{"compound": "InP3 on top of Si (100)", "method": "r2SCAN", "interface energy [J/m^2]": 0.40}
{"compound": "CaAl2 on InAlP2(001)", "method": "r2SCAN", "interface energy [J/m^2]": -0.38}
{"compound": "TiH2 on β-Ga2O3(001)", "method": "r2SCAN", "interface energy [J/m^2]": -1.26}
{"compound": "NiSb on top of ZnO (000-1)", "method": "r2SCAN", "interface energy [J/m^2]": 1.14}
{"compound": "Pt2Si on top of Si (100), with interfacial Al", "method": "r2SCAN", "interface energy [J/m^2]": 0.49}
{"compound": "Yb3Si5 on top of GaN (000-1)", "method": "r2SCAN", "interface energy [J/m^2]": 0.87}
{"compound": "Mo3Ge on O-terminated diamond(001)", "method": "r2SCAN", "interface energy [J/m^2]": -1.36}
{"compound": "NbNi3 on top of AlAs (001)", "method": "r2SCAN", "interface energy [J/m^2]": 1.08}
{"compound": "Cu2As on top of Ga2AsP (001)", "method": "r2SCAN", "interface energy [J/m^2]": 0.45}
{"compound": "Sc5Si3 on top of Si (111), with interfacial N", "method": "r2SCAN", "interface energy [J/m^2]": -0.57}
{"compound": "Gd on top of 6H-SiC (0001)", "method": "r2SCAN", "interface energy [J/m^2]": 0.95}
{"compound": "ScSi on top of Si (111), with interfacial Ga", "method": "r2SCAN", "interface energy [J/m^2]": 0.93}
{"compound": "AuCu3 on top of Si (110)", "method": "r2SCAN", "interface energy [J/m^2]": 0.83}
{"compound": "Na on top of ZnS (110)", "method": "r2SCAN", "interface energy [J/m^2]": -1.71}
{"compound": "ZrGa2 on top of β-Ga2O3 (-201)", "method": "r2SCAN", "interface energy [J/m^2]": -0.53}
{"compound": "Hf on top of Ga2AsP (110)", "method": "r2SCAN", "interface energy [J/m^2]": -0.75}